[DFT-PBEsol] zinc-blende GeSi (space group F-43m), Ir at the Si position, ordered model, q = +1 (remark: from a small supercell, whose images affect the defect strongly): onsite force constant Φii of the iridium atom along any direction = 16.7 eV/Å²